First-principles data

| crystal | case | theory | remark | quadrupole coupling C_Q of ¹⁷O [MHz] |
|---|---|---|---|---|
| low-density a-InGaZnO4 model with ρ = 4.75 g·cm⁻³ | O atom (bonded to 3 In and 1 Zn at 1.95 to 2.25 Å), undefected host, quenched structure no. 3 | HSE06 on r2SCAN geometries | such values missed their lab check; a learned potential made the glass | 2.75 |